gaseous Hf(OMe)4(thf), name: tetramethoxo(tetrahydrofuran)hafnium / ωB97M-V//ωB97X-D3(BJ) / energy change on structural relaxation of the cation after vertical ionization -1.20 eV
(111) face of TiN with NH filling all positions of the missing next nitrogen layer, surface Ti atom (bonded to 3 N, and to 2 O of the adsorbate; 0.9 Å above the adsorbate-free surface's top heavy atom) beside intact adsorbed RuO4, surface concentration Γ = 1.08 nm⁻² / RPBE ΔSCF on r²SCAN+rVV10 geometries (remark: its lab check passed, but had no case like this; an idealized termination; a bond of the surface opens) / ΔE_B(Ti 2p3/2) relative to the substrate line 0.80 eV
surface reaction AlBrI₃* → AlBrI₂* + I* on aluminum-terminated D023-ZrAl₃(110) / harmonic transition-state theory on RPBE//rev-vdW-DF2 (remark: no saddle, as the path falls straight to the products) / 200 °C forward rate constant, log10(k/s⁻¹) 8.7 / 300 °C forward rate constant, log10(k/s⁻¹) 9.5 / 400 °C forward rate constant, log10(k/s⁻¹) 10.0 / lg(k_rev/s⁻¹) at 300 °C, site-normalised, unit coverages -1.0
β-Ga2O3 (C2/m), Mn on Ga's site, octahedral Ga site, neutral, 4 unpaired electrons, 1e20 defects/cm³, 300 K, relaxation-time approximation / PBEsol (partly with r²SCAN force constants) + T-matrix and Boltzmann transport (remark: the same calculation in r2SCAN missed its lab check; leaves out scattering by the defect's spin or reorientation) / phonon frequency f_50 at 50% of the accumulated κ_ph 2.2 THz / phonon mean free path ℓ at which the normalised accumulated κ is 50% 73 nm
near-interfacial nitrogen vacancy in the SiO₂/GaN(11̄00) system, d = 4.4 Å from interface 1 into GaN, NN: 4 Ga / DFT (r2SCAN) (remark: one site in one model; one charge is only metastable; the same calculation in HSE06 missed its lab check) / (+3/+2) charge transition level above the VBM of GaN -0.14 eV / (+3/+1) charge transition level above the VBM of GaN -0.14 eV / (+2/+1) charge transition level above the VBM of GaN -0.14 eV / (0/-1) charge transition level above the VBM of GaN 2.51 eV
tantalum disilicide (TaSi₂) (No. 180), C40 phase, under uniaxial tensile stress along [21̄1̄0] / DFT (r2SCAN) / ε_trans along [0001] at ε_axial = +1% -0.2 % / ε_trans along [0001] at ε_axial = +2.5% -0.4 % / ε_trans along [0001] at ε_axial = +5% -0.8 % / ε_trans along [0001] at ε_axial = +7.5% -1.1 % / ε_trans along [0001] at ε_axial = +10% -1.5 % / ε_trans along [0001] at ε_axial = +12.5% -1.9 %
HCO on Ru(0001) with 1.3 chd nm⁻² preadsorbed, 1.59 nm² cell, chd: 1,3-cyclohexadiene / rev-vdW-DF2 (remark: this method missed its lab check on clean surfaces; an adsorbed state may be short-lived; the search may have missed a lower arrangement of the layer; the clean surface's cell may differ in width) / adsorption energy difference from the bare surface (positive if weaker) -0.02 eV
reaction Ir(hfac)(CO)₂ + HI → IrI(CO)₂ + Hhfac in the gas phase, Hhfac: hexafluoroacetylacetone (enol), hfac: hexafluoroacetylacetonate / transition-state theory with Eckart tunneling on PBE0-D3(BJ)//ωB97X-D3(BJ) (remark: the same calculation in ωB97M-V missed its lab check on rates; a far lower saddle may exist) / log10 of the high-pressure-limit rate constant (cm³ molecule⁻¹ s⁻¹) at 100 °C -17.1 / log10 of the high-pressure-limit rate constant (cm³ molecule⁻¹ s⁻¹) at 200 °C -16.5 / log10 of the high-pressure-limit rate constant (cm³ molecule⁻¹ s⁻¹) at 300 °C -16.1 / log10 of the high-pressure-limit rate constant (cm³ molecule⁻¹ s⁻¹) at 400 °C -15.7
TiSi₂(C54)(001), rearranged from the bare surface, at 15.3 adsorbed Br per nm², reaction 1/2 Br2(g) → Br(surface), in-plane supercell area: 1.57 nm2 / r²SCAN+rVV10 (remark: not checked against measurements; a lower structure may exist; a rebuilt layer, which a real surface needn't reach; r2SCAN+rVV10's magnetism here may be an artefact) / average reaction energy from zero to this coverage -1.62 eV / coverage-averaged reaction energy, 11.5 nm⁻² → this coverage -0.95 eV
OH-terminated α-cristobalite SiO₂(101), 4.9 single SiOH/nm², reaction O-WCl4* + AlEt3 → O-WEtCl3* + AlEt2Cl (ligand swap with a co-reactant; following O-H* + WCl5 → O-WCl4* + HCl; the grafted W is bonded to one O and one OH of the surface), 1.63 nm² simulation cell / r²SCAN+rVV10 (remark: not checked against measurements) / adsorption energy before reaction (negative if bound) -1.32 eV / E(separated products) − E(separated reactants) -0.80 eV / reaction energy from separated reactants to separated products, best site found -0.91 eV / reaction energy from separated reactants to adsorbed products, before desorption -2.09 eV / desorption energy of the volatile product 1.30 eV
bromine-terminated silicon (100) in the 2×1 reconstruction (one Br at each end of every dimer), one impact of a neutral 35 eV Ar atom, normal-incidence trajectory aimed 0.1 Å off the highest atom (Br), 0.10 Å from Br at height 2.1 Å above the top and 0.70 Å from top-level Si, slab at 0 K, depths from the highest host atom, positive downward / r²SCAN molecular dynamics (remark: one trajectory, not a mean) / depth of the incident particle at 39 fs -3.92 Å / depth of the incident particle at 51.3 fs -4.57 Å
ruthenium aluminide (RuAl) (No. 221), atomic N adsorbate on the (110)-oriented surface, surface: vicinal (5 4 1̄), unreconstructed, step direction: [11̄1], terrace width: 10.9 Å, coverage: 1 N per 10.3 Å of step, site: terrace center, Ru neighbors: 2 (terrace) / DFT-PBEsol (remark: converged only to about 0.04 eV) / change in the work function from the clean surface's, the lower of its 2 distinct values 0.10 eV / ΔΦ vs. clean surface, maximum of 2 distinct values 0.11 eV
interstitial H near the interface of HfSiO4 on Si(001), 0.1 Å into the Si from interface 2, the lower (001) face of Si against HfSiO4, bonded to 1 O at charge +1, bonded to 1 Si at charge -1 / hybrid DFT (HSE06) (remark: one site in one model; its rebonding leaves an atom further out short of a bond; this method missed its lab check) / spacing of the (q/q−1) and (q+1/q) charge transition levels, U_eff = ε(q/q−1) − ε(q+1/q), at q = 0 -0.55 eV
osmium (Os) (No. 194), nitrogen interstitial migration / r²SCAN+rVV10 on rescaled r²SCAN geometries (remark: the same calculation in r2SCAN missed its lab check on diffusivities; reaching this path from the most stable site may cost more) / diffusion barrier along [001] without ZPE correction 1.18 eV / ZPE-corrected migration barrier in the [001] direction (ZPE from r2SCAN) 1.15 eV
monoclinic hafnium oxide (No. 14), Lu_Hf–C_O, charge +2, spin 1/2, on the O site with 3 Hf at a mean 2.08 Å, about C1 symmetry, nucleus: Hf with 6 O at 2.06 to 2.22 Å and 1 C at 2.30 Å, 2.3 Å from the atom with the most spin / DD-PBE0 on HSE06 geometries (remark: the isotropic part lacks core polarization) / ¹⁷⁷Hf isotropic hyperfine parameter a_iso 38.8 MHz / dipolar ¹⁷⁷Hf hyperfine coupling constant T (A∥ = a_iso + 2T) 11.8 MHz
4H-silicon carbide, Ge_Si–As_Si, 4H, charge +1, sites Si[4 C, 1.88–1.89 Å] and Si[4 C, 1.89–1.90 Å] / DFT (r2SCAN) (remark: such values missed their lab check) / C 1s initial-state CLS (binding-energy scale, perfect-crystal reference) of one atom at a distance of 1.2 Å from the defect centre 1.35 eV / C 1s initial-state CLS (binding-energy scale, perfect-crystal reference) of one atom at a distance of 2.1 Å from the defect centre 0.59 eV / initial-state C 1s core-level shift (CLS) in binding energy vs. pristine bulk, mean over 2 atoms 2.5 Å from the defect centre 1.23 eV / initial-state C 1s core-level shift (CLS) in binding energy vs. pristine bulk, mean over 2 atoms 3.1 Å from the defect centre 0.45 eV / C 1s initial-state CLS (binding-energy scale, perfect-crystal reference) of one atom at a distance of 3.3 Å from the defect centre 1.19 eV / initial-state Si 2p core-level binding energy shift relative to the pristine crystal, averaged over 2 atoms at 3.5 Å from the defect center (lower value of 2 inequivalent site types at that distance) 0.28 eV